DFT results

- amorphous Al2O3 with 7.2 OH per 100 Å² of surface, reaction O-[C4H11Si]* + MoO2Cl2 → O-MoOCl2(O[C4H11Si])* at a full inhibitor layer of butylsilane (bound by SiH3(nBu) + H* → SiC4H11* + H2; 2.7 per nm²), A = 1.11 nm², P = 10 Pa: transition-state theory on HSE06-D3(BJ)//r2SCAN+rVV10 (remark: not checked against measurements; from a constrained structure, not a true saddle; one patch of a glass that a learned potential made; the slab has a lower form; with estimated vibrations) log10 of the rate constant of the reaction from the adsorbed state in s⁻¹ (400 °C) 6.7
- amorphous MoO3 with 4.1 × 10¹⁴ OH/cm² (model of Mo native oxide), MoO2Cl2 adsorbed on a full inhibitor layer of acetic acid (bound by AcOH + OH* → C2H3O2* + H2O; 4.1 per nm²), less one molecule per cell,, slab cell with a surface area of 1.46 nm²: transition-state theory on HSE06-D3(BJ)//r2SCAN+rVV10 (remark: not checked against measurements; a structure isn't fully relaxed; one patch of a glass that a learned potential made; the reference layer relaxed to a lower form; with estimated vibrations) log10 of the rate constant of molecular desorption in s⁻¹ (250 °C) 11.9
- Si0.5Ge0.5(100) with Si–Ge dimers each carrying OH on the Si and H on the Ge, the OH alternating sides along the row, reaction MoF6 → MoF6* (in which the surface's Si-Ge bond parts), slab cell with a surface area of 1.22 nm²: r2SCAN+rVV10 (remark: this method missed its lab check on barriers; a spin crossing wasn't calculated; its electronic state is in doubt; one random arrangement of the alloy; the path was followed in a higher electronic state) transition-state energy (relative to the separated reactants) -0.42 eV
- bare cubic TaN(100), distorted, full inhibitor layer of trimethoxy(propyl)silane (bound by Si(nPr)(OMe)3 → SiC6H15O3* + ½ H2), 1.54 nm² cell, 1.3 molecules per nm²: optB88-vdW//r2SCAN+rVV10 (remark: r2SCAN+rVV10 missed its lab check on layers' densities and losses; its electronic state is in doubt) mean reaction energy per molecule -2.62 eV
- amorphous TiO2 with 4.1 OH per nm², carrying the product of O-H* + Ru(cymene)(chd) → O-Ru(cymene)(chd·H)*, reaction Ru(cymene)(chd·H)* + H2 → RuH(cymene)* + chd·H2, 1.46 nm² cell: rev-vdW-DF2//r2SCAN+rVV10 (remark: not checked against measurements; a lower path may exist; an approximate top, which may be no true saddle; one patch of a glass that a learned potential made) activation barrier (from the adsorbed state) 1.12 eV, transition-state energy (relative to the separated reactants) 1.04 eV
- bare copper(111), reaction Ta(NtBu)(NMe2)3 → C10H26N4Ta* + H* (by C-H scission; Ta(NtBu)(NMe2)3 = (tert-butylimido)tris(dimethylamido)tantalum), slab cell with a surface area of 1.48 nm²: optB88-vdW//r2SCAN+rVV10 (remark: not checked against measurements) reaction energy (from the separated reactants to the adsorbed products, with the surface annealed) -0.92 eV
- OH-terminated amorphous HfO2 (6.7 groups/nm²) bearing Ru(dmbd)(CO)2* formed from Ru(dmbd)(CO)3 by CO elimination, reaction Ru(dmbd)(CO)2* + H2 → Ru(dmbd)(CO)(H2)* + CO, slab cell with a surface area of 1.19 nm²: rev-vdW-DF2//r2SCAN+rVV10 (remark: not checked against measurements; one patch of a glass that a learned potential made; the ligand could probably leave far faster unaided; the precursor's own reaction is doubtful) activation barrier (from the adsorbed state) 1.83 eV, transition-state energy (relative to the separated reactants) 1.73 eV
- bare tungsten(110), H2O adsorbed on a full inhibitor layer of isopropanol (bound by iPrOH → C3H7O* + ½ H2; 4.0 per nm²), A = 1.48 nm², P = 10 Pa: transition-state theory on r2SCAN+rVV10 (remark: this method missed its lab check on layers' densities and losses; includes a rearrangement of the surface) log10 of the equilibrium fractional coverage by the intact molecule, ignoring reactions (250 °C) -7.4
- amorphous SiO2 with 4.1 OH per 100 Å² of surface, dicobalt hexacarbonyl tert-butylacetylene adsorbed on a full inhibitor layer of (dimethylamino)trimethylsilane (bound by SiMe3(NMe2) + H* → SiC3H9* + C2H7N; 2.8 per nm²), slab cell with a surface area of 1.45 nm²: transition-state theory on r2SCAN+rVV10 (remark: not checked against measurements; one patch of a glass that a learned potential made; the slab has a lower form; with estimated vibrations) log10 of the rate constant of molecular desorption in s⁻¹ (150 °C) 12.7
- bare ruthenium(0001), (cyclopentadienyl)tris(dimethylamido)hafnium adsorbed on a full inhibitor layer of butyltrihydroxysilane (bound by Si(nBu)(OH)3 → SiC4H11O3* + ½ H2; 5.1 per nm²), less one molecule per cell,, A = 1.57 nm², P = 10 Pa: transition-state theory on rev-vdW-DF2//r2SCAN+rVV10 (remark: not checked against measurements; the reference layer relaxed to a lower form; with estimated vibrations) log10 of the equilibrium fractional coverage by the intact molecule, ignoring reactions (250 °C) -10.3
- clean TiN(100), reaction [C6H6N]* + Mo(CO)6 → [C6H6N]Mo(CO)5* + CO at a full inhibitor layer of aniline (bound by aniline → C6H6N* + ½ H2; 4.5 per nm²), less one molecule per cell,, slab cell with a surface area of 1.78 nm²: rev-vdW-DF2//r2SCAN+rVV10 (remark: not checked against measurements) transition-state energy (relative to the separated reactants) 1.16 eV, reaction energy (from the separated reactants to the adsorbed products) 0.73 eV, reaction energy (from the separated reactants to the separated products) 0.83 eV
- a-Si3N4 with 4.3 NH2/nm² and 4.3 NH/nm², reaction N-H* + Rh(acac)3 → N-Rh(acac)2* + Hacac (Rh(acac)3 = tris(acetylacetonato)rhodium), slab cell with a surface area of 2.33 nm²: ωB97M-V//r2SCAN+rVV10 (remark: r2SCAN+rVV10 missed its lab check on barriers; a lower path may exist; its edge-sharing tetrahedra may be unusually reactive; one patch of a glass that a learned potential made; the slab has a lower form) activation barrier (from the adsorbed state) 1.64 eV, transition-state energy (relative to the separated reactants) 0.46 eV